First-principles data

When H2 adsorbed on hydroxylated monoclinic ZrO2(-111), with 4.5 bridging OH per nm² (coverage 0.75 per nm², intact) is calculated with r²SCAN+rVV10, the Q_Bader(adsorbate), net is 0.00 e and the shift in the local vacuum level above the surface upon adsorption is -0.05 eV.

We ran rev-vdW-DF2 on Ru(C2H5)Cp(CO)2 adsorbed on Ru(0001) precovered with 3.8 NH per nm² (periodic surface cell of 1.59 square nanometres) and found that its adsorbate net charge from Bader charge analysis is -0.92 e, its change in surface work function after adsorption is -0.37 eV and its harmonic ν_max of the adsorbate is 3164 cm^-1.

We ran r²SCAN+rVV10 on EtOH adsorbed on TiN(111), with a full layer of NH in the places of the next N (not dissociated, surface concentration 1.08E14 cm-2) (remark: an idealized termination) and found that its Q_Bader(adsorbate), net is -0.03 e and its Φ(with adsorbate) − Φ(without adsorbate) is 0.36 eV.

When Zn(acac) adsorbed on Rh(111) (acac: acetylacetonate) is calculated with rev-vdW-DF2, the adsorbate net charge from Bader charge analysis is -0.03 e, the work function change upon adsorption at one adsorbate per 1.01 nm² is -0.86 eV and the harmonic ν_max of the adsorbate is 3029 cm^-1.